Calculated properties

Q: What does WC give for EuSrAsI (space group R3m) (+4.5% shear strain between [1-100] and [0001])?
A: The largest spin moment on one atom is 6.790 μB.

Task: estimate the PBE result for Pb₂ZrRuO₆ (space group R3m) (on the lattice of Pb2ZrSnO6) (remark: doubtful).
Answer: largest spin moment on one atom 1.397 μB